Computed values

| crystal | symmetry | method | p-type doping limit above the valence-band top [eV] |
|---|---|---|---|
| SiSe | Pmma | the study of doping limits (r2SCAN+rVV10, against HSE06's band edges) | -1.57 |